Calculated properties

the gas-phase abstraction Ta((CH3)3CN)(N(CH3)2)3 + CH3 → Ta((CH3)3CN)(CH3NCH2)(N(CH3)2)2 + CH4 was studied in PW6B95-D3(BJ)//ωB97X-D3(BJ) (remark: the same calculation in ωB97M-V missed its lab check on transition metals' reaction enthalpies), where its enthalpy of reaction at 298 K equals -71.9 kJ mol⁻¹.
the ligand-exchange pathway from AlH(C2H5)2 + SiH4 to AlH2(C2H5) + SiH3CH2CH3 in the gas phase was studied in PW6B95-D3(BJ)//ωB97X-D3(BJ) (remark: not checked against measurements), where its enthalpy of reaction at 298 K equals -2.5 kJ mol⁻¹.
Within PBE0-D3(BJ)//ωB97X-D3(BJ), the gas-phase reaction Mo(N(CH3)2)4 + cyclo[NHSiH2NHSiH2] → Mo(NHSiH2NHSiH2N(CH3)2)(N(CH3)2)3 (second reactant: a molecular model of a silazane ring of two Si; surface modeled: silicon nitride) (remark: not checked against measurements; a structure keeps a stray imaginary mode) is found to have an enthalpy of reaction at 298 K of -100.0 kJ mol⁻¹.
Within PBE0-D3(BJ)//ωB97X-D3(BJ), the gas-phase abstraction MoCp2Cl2 + SiH3 → MoCp2Cl + SiH3Cl (remark: the same calculation in ωB97M-V missed its lab check on transition metals' reaction enthalpies) is found to have an enthalpy of reaction at 298 K of -163.8 kJ mol⁻¹.
the gas-phase protolysis Ir(acac)(cod) + (CH3)3CNH2 → Ir((CH3)3CNH)(cod) + Hacac (Hacac: acetylacetone (enol), acac: acetylacetonate, cod: 1,5-cyclooctadiene) was studied in ωB97M-V//ωB97X-D3(BJ) (remark: this method missed its lab check on transition metals' reaction enthalpies), where its enthalpy of reaction at 298 K equals 150.7 kJ mol⁻¹, its ΔG_rxn (100 °C, 1 bar) equals 145.5 kJ mol⁻¹, its ΔG_rxn (200 °C, 1 bar) equals 144.2 kJ mol⁻¹, its ΔG_rxn (300 °C, 1 bar) equals 143.0 kJ mol⁻¹ and its ΔG_rxn (400 °C, 1 bar) equals 141.8 kJ mol⁻¹.
gas-phase HI addition to Nb((CH3)3CN)(N(CH3)2)3 forming Nb((CH3)3CNH)(N(CH3)2)3I was studied in PW6B95-D3(BJ)//ωB97X-D3(BJ) (remark: not checked against measurements), where its enthalpy of reaction at 298 K equals -125.8 kJ mol⁻¹.
Within CCSD(T)//ωB97X-D3(BJ), the homogeneous gas-phase protolytic reaction between W(NH2)3Cl3 and NH3 producing W(NH2)4Cl2 and HCl (remark: the same calculation in ωB97M-V missed its lab check on transition metals' reaction enthalpies) is found to have an enthalpy of reaction at 298 K of 50.4 kJ mol⁻¹.
Within PW6B95-D3(BJ)//ωB97X-D3(BJ), the gas-phase protolysis SiH2ClOH + H2O → SiH2(OH)2 + HCl is found to have an enthalpy of reaction at 298 K of -5.2 kJ mol⁻¹.
Within PW6B95-D3(BJ)//ωB97X-D3(BJ), the addition MoOCl3(g) + Si2H6(g) → Mo(SiH3O)(SiH3)Cl3(g) (remark: not checked against measurements) is found to have an enthalpy of reaction at 298 K of -60.2 kJ mol⁻¹.
Within ωB97M-V//ωB97X-D3(BJ), the oxidative addition Ru(CH2CHCH2)2(g) + Si2H6(g) → Ru(CH2CHCH2)2(SiH3)2(g) (remark: this method missed its lab check on transition metals' reaction enthalpies) is found to have an enthalpy of reaction at 298 K of -205.4 kJ mol⁻¹, a ΔG_rxn (100 °C, 1 bar) of -134.5 kJ mol⁻¹, a ΔG_rxn (200 °C, 1 bar) of -115.2 kJ mol⁻¹, a ΔG_rxn (300 °C, 1 bar) of -95.9 kJ mol⁻¹ and a ΔG_rxn (400 °C, 1 bar) of -76.7 kJ mol⁻¹.
the ligand-exchange pathway from Rh(CH2CHCH2)3 + GeH4 to RhH(CH2CHCH2)2 + GeH3CH2CHCH2 in the gas phase was studied in PBE0-D3(BJ)//ωB97X-D3(BJ) (remark: not checked against measurements), where its enthalpy of reaction at 298 K equals 34.0 kJ mol⁻¹.
the gas-phase ligand exchange Rh(C2H5)2Cl + Zn(C2H5)2 → Rh(C2H5)3 + Zn(C2H5)Cl was studied in CCSD(T)//ωB97X-D3(BJ) (remark: not checked against measurements), where its enthalpy of reaction at 298 K equals -46.0 kJ mol⁻¹.